DFT results

Formula  System  Method  Remark  Hf-177 isotropic HFCC [MHz]  ¹⁷⁷Hf anisotropic hyperfine parameter b (A∥ = a + 2b) [MHz]
baddeleyite-type hafnium dioxide  vacancy–barium defect pair (V_O–Ba_Hf), charge +1, spin 1/2, on the O site with 3 Hf at a mean 2.08 Å, about C1 symmetry, nucleus: Hf with 7 O at 2.01 to 2.27 Å, 4.07 Å from the atom with the most spin  hybrid DFT (HSE06)  this charge is never the stable one; the isotropic part lacks core polarization  4.09  1.11